Computed values

Compound	Symmetry	System	Theory	Remark	Substitution energy [eV]
Ba2CuO3	Immm	Hf dopant on a Ba site, 1 in 10	DFT (r2SCAN)	doubtful: two programs disagree under PBEsol	-2.36
beta′-MoO3	P21/c	Ge substituting for Mo (site 2 of 2), 1 in 8	r2SCAN+rVV10	-	5.87
C11b Cr2Al	I4/mmm	Na substituting for Cr, 1 in 18	PET-OMat-S (machine-learned potential)	-	3.70
alpha-GeSe	Pnma	Cu substituting for Ge, 1 in 16	rVV10	-	0.85
Ga5InSb6	P-4m2	Hg dopant on a Ga site (site 3 of 3), 1 in 10	DFT (LDA)	doubtful: it includes the strain energy of another functional's geometry	0.76
ScFe2Al4	I4/mmm	Tl substituting for Al, 1 in 16	DFT (r2SCAN)	-	1.66
HgS3Zn2	P21	Li dopant on a Hg site, 1 in 4	DFT (LDA)	doubtful: it includes the strain energy of another functional's geometry	-1.19
I10NiY6	P-1	Ti dopant on an Y site (site 1 of 3), 1 in 12	PET-OMat-S (machine-learned potential)	-	1.85
LaScGa2	P4/mmm	Sr substituting for La, 1 in 8	DFT (r2SCAN)	-	0.61
FeTa3W2	P4/mmm	Os dopant on a Fe site, 1 in 4	DFT-PBEsol	-	-0.61
AuLiP2	C2/m	Hg dopant on an Au site, 1 in 12	hybrid DFT (HSE06)	doubtful: it includes the strain energy of another functional's geometry	0.89
Ge7Si7C2	P1	B substituting for C (next to 4 Si), 1 in 4	DFT-PBEsol	-	-1.09
O4UY	I41/amd	Pa dopant on a U site, 1 in 4	DFT (r2SCAN)	doubtful: it includes the strain energy of another functional's geometry	-1.58
AlRhRuTi	F-43m	Zn dopant on an Al site, 1 in 8	DFT-PBEsol	-	1.44
Al5Ir4Ta	P4/mmm	In dopant on an Al site (site 2 of 3), 1 in 20	PET-OMat-S (machine-learned potential)	-	1.78
Se6SnTaTi	P3m1	As dopant on a Se site (site 6 of 6), 1 in 24	HSE06+D3(BJ)	doubtful	1.16
Mn3RhTi4	Pmmm	Cu dopant on a Mn site (site 1 of 2), 1 in 12	DFT-PBEsol	-	0.54
Ag2SnTe3	Fdd2	Bi dopant on a Te site (site 1 of 3), 1 in 12	DFT-PBEsol	-	0.52
GeS2	Fdd2	C substituting for Ge (site 2 of 2), 1 in 12	DFT-PBEsol	-	2.68
BaPtSn3	I4mm	Ga dopant on a Sn site (8-fold site), 1 in 15	DFT (r2SCAN)	-	0.09
Sc4AgZn	P4/mmm	Cd substituting for Zn, 1 in 4	r2SCAN+SOC	doubtful: it includes the strain energy of another functional's geometry	0.31
Mn2Pt9Sn	P4/mmm	vanadium dopant on a Mn site, 1 in 4	r2SCAN+rVV10	-	-0.29
CdLiPSe4	I-4	Pb dopant on a Li site, 1 in 5	PET-MAD-S 1.6 (machine-learned potential)	-	2.24
AgAlCd2S4	I-42m	Hg dopant on an Al site, 1 in 4	AM05	doubtful: it includes the strain energy of another functional's geometry	3.31
RuSc6Te2	P31m	Se dopant on a Te site, 1 in 6	optPBE-vdW	doubtful: it includes the strain energy of another functional's geometry	-0.51
CrMn3S6	R-3	Ti dopant on a Mn site (site 2 of 2), 1 in 9	DFT (r2SCAN)	-	-2.01
lead germanate	P3	Bi dopant on a Pb site (site 7 of 9), 1 in 15	hybrid DFT (HSE06)	doubtful: it includes the strain energy of another functional's geometry	2.13
BaPtZn	P63/mmc	Cd dopant on a Zn site, 1 in 12	hybrid DFT (HSE06)	-	0.27
SeTeZn2	P3m1	In dopant on a Zn site (next to 1 Se and 3 Te), 1 in 18	PET-OMAD-S (machine-learned potential)	-	0.65
Co3Hf2Sc2	R-3m	Nb dopant on a Sc site, 1 in 8	r2SCAN+SOC	-	0.79
BSF	P21/m	Se substituting for S, 1 in 16	rVV10	-	0.81
CHfN2Nb3	C2	Mo dopant on a Nb site (site 3 of 3), 1 in 15	DFT-PBEsol	-	0.94